[EAM (force field)] Ni3Pt2Fe2 [Cmmm, no. 65], +1% uniaxial strain along [100], other dimensions held: energy relative to the unstrained cell = 1.086 meV/atom, uniaxial stress, positive in tension = 2.932 GPa
[hybrid DFT (HSE06)] CrZr2Hf2N5 [Immm, no. 71], spins alternating (001) planes (remark: doubtful: it includes the strain energy of another functional's geometry): energy relative to the ferromagnetic start = 18.98 meV per Cr atom
[PET-OMAD-S (machine-learned potential)] CaB2Se4 [I4/m, no. 87]: elastic constant C44 = 3.95 GPa, Poisson's ratio (Hill average) = 0.309
[r2SCAN+D4] CSe2 [P42/mnm, no. 136], at 2 GPa: calculated band gap = 1.80 eV
[hybrid DFT (HSE06)] La2SnN2Se2 [I4/mmm]: density = 6.987 g/cm³, mean distance to the nearest neighbour = 2.479 Å, lattice constant a = 4.201 Å, lattice constant c = 15.69 Å, mean distance from the Sn site to its 4 nearest neighbours = 2.101 Å
[DFT-PBEsol] akimotoite (MgSiO3) [R-3, no. 148], +3% biaxial strain in the (11-20) plane: median energy of the optical transitions = 12.33 eV, energy relative to the unstrained cell = 18.09 meV/atom, mean in-plane stress, positive in tension = 10.72 GPa
[DFT (r2SCAN)] 9R-ZnS: mean electron effective mass = 0.20 m_e; vs measured: ZnS (phase not stated): electron mass = 0.28 m_e (300 K)
[DFT-PBEsol] Sb2CrO2S3 [I4/mmm, no. 139], spins ferromagnetic: density of states within about 0.4 eV of the Fermi level = 0.466 states/eV per atom, spin polarisation near the Fermi level = 31.03 %, largest spin moment on one atom = 2.642 μB
[DFT (r2SCAN)] Pt2RhCoAl4 [Cmmm]: formation energy = -0.92 eV/atom
[hybrid DFT (HSE06)] Na2SiN2 [C2/m] (remark: doubtful): mean electron effective mass = 0.30 m_e
[PET-OMAD-S+D3(BJ) (machine-learned potential)] Sc2GaN3 [Cmcm, no. 63], +1.5% biaxial strain in the (100) plane: volume = 12.3 Å³/atom
[PBEsol+DMFT] AgCo8Nb3 [P3m1, no. 156], at 12 GPa: largest lasting moment of a d shell in the paramagnet = 0.280 μB, largest instantaneous moment of a d shell = 1.745 μB, mass enhancement of the quasiparticles = 1.453